Computed values

Within r2SCAN+rVV10, KSeCN (P2_1/c, No. 14) is found to have a crystal density of 2.57 g cm⁻³, an E_compound − E_competing phases of 153 meV atom⁻¹ and a cohesive energy of 4.45 eV atom⁻¹. Experimentally, it has a density of 2.347 g/cm³.
Within r2SCAN+rVV10, NiBi6Br (Cm, No. 8) is found to have a crystal density of 9.23 g cm⁻³, an E_compound − E_competing phases of 40 meV atom⁻¹, a cohesive energy of 2.81 eV atom⁻¹ and a N(EF) of 0.27 per eV per atom.
Cd(SCN)2 (Pnnm, No. 58) was studied in r²SCAN, where its ΔEf equals 0.08 eV atom⁻¹. Experiment gives Cd(SCN)2 (phase not stated) a formation enthalpy of 12.43 kcal/mol, or 0.077 eV/atom (298 K).
Within rev-vdW-DF2, Mg2In2Te5 (P-3m1) is found to have a ΔEf of -0.53 eV atom⁻¹.